| formula | case | functional | remark | result |
|---|---|---|---|---|
| C2H4* on Rh(111) | periodic surface cell of 1.01 square nanometres | rev-vdW-DF2 | a forced packing, past saturation | E_ads per adsorbate at 7.0 nm⁻² (average, negative = bound) -0.78 eV; E_ads per adsorbate at 7.9 nm⁻² (average, negative = bound) -0.25 eV |
| CH3* on Ir(111) | periodic surface cell of 1.03 square nanometres | RPBE//rev-vdW-DF2 | the surface itself rearranges; a forced packing, past saturation | E_ads per adsorbate at 12.6 nm⁻² (average, negative = bound) -0.52 eV |
| PF3-covered Al/Co-terminated CoAl(110) | periodic surface cell of 0.91 square nanometres | r2SCAN+rVV10//rev-vdW-DF2 | not checked against measurements; the slab's lower magnetic state isn't used | E_ads per adsorbate at 1.1 nm⁻² (average, negative = bound) -2.37 eV; E_ads per adsorbate at 2.2 nm⁻² (average, negative = bound) -2.40 eV; E_ads per adsorbate at 3.3 nm⁻² (average, negative = bound) -2.39 eV; E_ads per adsorbate at 4.4 nm⁻² (average, negative = bound) -2.39 eV |
| AlF* on Mo(321) | periodic surface cell of 1.11 square nanometres | r2SCAN+rVV10//rev-vdW-DF2 | not checked against measurements; lies above a mixture of thinner and denser layers in rev-vdW-DF2 | E_ads per adsorbate at 3.6 nm⁻² (average, negative = bound) -3.76 eV; E_ads per adsorbate at 7.2 nm⁻² (average, negative = bound) -3.69 eV; E_ads per adsorbate at 9.0 nm⁻² (average, negative = bound) -3.71 eV; E_ads per adsorbate at 11.7 nm⁻² (average, negative = bound) -3.67 eV |
| CO-covered Co/Si-terminated CoSi2(110) | periodic surface cell of 1.21 square nanometres | rev-vdW-DF2 | not checked against measurements | E_ads per adsorbate at 9.9 nm⁻² (average, negative = bound) -1.35 eV; E_ads per adsorbate at 10.7 nm⁻² (average, negative = bound) -1.21 eV |
| CO* on Si-terminated IrSi(011) (axis setting b < a < c) | periodic surface cell of 1.57 square nanometres | r2SCAN+rVV10//rev-vdW-DF2 | not checked against measurements | E_ads per adsorbate at 0.6 nm⁻² (average, negative = bound) -1.62 eV; E_ads per adsorbate at 2.5 nm⁻² (average, negative = bound) -1.57 eV; E_ads per adsorbate at 5.1 nm⁻² (average, negative = bound) -1.56 eV; E_ads per adsorbate at 10.2 nm⁻² (average, negative = bound) -1.21 eV; E_ads per adsorbate at 12.7 nm⁻² (average, negative = bound) -0.94 eV |
| layer of NO adsorbed on the silicon-terminated (021) face of ZrSi2 (indexed with c < a < b) | periodic surface cell of 0.92 square nanometres | rev-vdW-DF2 | not checked against measurements; the surface itself rearranges | E_ads per adsorbate at 1.1 nm⁻² (average, negative = bound) -2.88 eV; E_ads per adsorbate at 8.7 nm⁻² (average, negative = bound) -2.52 eV; E_ads per adsorbate at 9.8 nm⁻² (average, negative = bound) -2.42 eV |
| an adlayer of CO on Si/Ti-terminated C54-TiSi2(131) (axes a < b < c) | 1.11 nm² cell | r2SCAN+rVV10//rev-vdW-DF2 | not checked against measurements | E_ads per adsorbate at 0.9 nm⁻² (average, negative = bound) -1.93 eV; E_ads per adsorbate at 3.6 nm⁻² (average, negative = bound) -1.58 eV; E_ads per adsorbate at 5.4 nm⁻² (average, negative = bound) -1.41 eV; E_ads per adsorbate at 7.2 nm⁻² (average, negative = bound) -1.38 eV; E_ads per adsorbate at 9.0 nm⁻² (average, negative = bound) -1.29 eV; E_ads per adsorbate at 10.9 nm⁻² (average, negative = bound) -1.15 eV |
| adlayer of cymene on Ru(0001) | 1.59 nm² cell, cymene: p-cymene | rev-vdW-DF2 | not checked against measurements; a forced packing, past saturation | E_ads per adsorbate at 2.5 nm⁻² (average, negative = bound) -1.34 eV |
| PF3/δ-Ni2Si(100), Ni-terminated surface (lattice constants c > a > b) | periodic surface cell of 1.05 square nanometres | RPBE//rev-vdW-DF2 | not checked against measurements; at best metastable in rev-vdW-DF2; a forced packing, past saturation | E_ads per adsorbate at 6.7 nm⁻² (average, negative = bound) 0.05 eV; E_ads per adsorbate at 7.6 nm⁻² (average, negative = bound) 0.54 eV |
| adlayer of vtms on Al-terminated θ-CuAl2(001) | 1.83 nm² cell, vtms: vinyltrimethylsilane, SiC5H12 | optB88-vdW//rev-vdW-DF2 | not checked against measurements; the surface itself rearranges; a forced packing, past saturation | E_ads per adsorbate at 3.3 nm⁻² (average, negative = bound) -1.29 eV; E_ads per adsorbate at 3.8 nm⁻² (average, negative = bound) -0.91 eV; E_ads per adsorbate at 4.4 nm⁻² (average, negative = bound) -0.17 eV |
| an adlayer of NO on Sc/Si-terminated ScSi(010) (axes c < a < b) | 1.16 nm² cell | r2SCAN+rVV10//rev-vdW-DF2 | not checked against measurements; the surface itself rearranges; at best metastable in rev-vdW-DF2; the program warned about an electronic state; may be far too high, as forms that rebuild the surface were set aside | E_ads per adsorbate at 8.6 nm⁻² (average, negative = bound) -3.43 eV |
| NO-covered Co/Si-terminated CoSi(100) | periodic surface cell of 1.17 square nanometres | r2SCAN+rVV10//rev-vdW-DF2 | not checked against measurements; the surface itself rearranges; the slab's lower magnetic state isn't used | E_ads per adsorbate at 10.2 nm⁻² (average, negative = bound) -1.75 eV |
| PF3 adlayer on Si-terminated NiSi2(111) | periodic surface cell of 1.15 square nanometres | RPBE//rev-vdW-DF2 | not checked against measurements; at best metastable in rev-vdW-DF2 | E_ads per adsorbate at 0.9 nm⁻² (average, negative = bound) 0.41 eV |
| cycloocta-1,5-diene adlayer on Pt(111) | 1.29 nm² cell, cod: 1,5-cyclooctadiene | optB88-vdW//rev-vdW-DF2 | not checked against measurements | E_ads per adsorbate at 0.8 nm⁻² (average, negative = bound) -2.18 eV; E_ads per adsorbate at 1.6 nm⁻² (average, negative = bound) -1.98 eV; E_ads per adsorbate at 2.3 nm⁻² (average, negative = bound) -1.93 eV; E_ads per adsorbate at 3.1 nm⁻² (average, negative = bound) -1.91 eV |